## stibnite Sb2S3 (Pnma), tellurium substitutional on sulfur, substitutional on Wyckoff letter c (multiplicity 4), antimony coordination number 3, mean neighbour distance 2.63 Å
DD-RSH-CAM results
remark: this charge state isn't settled
nearest-neighbour Te–S distance, charge state +2: 2.45 angstrom
off-centre displacement of the Te atom at charge +2: 0.59 angstrom
nearest-neighbour Te–Sb distance, charge state 0: 2.83 angstrom
off-centre displacement of the Te atom at charge 0: 0.33 angstrom
nearest-neighbour Te–Sb distance, charge state -2: 2.86 angstrom
off-centre displacement of the Te atom at charge -2: 0.32 angstrom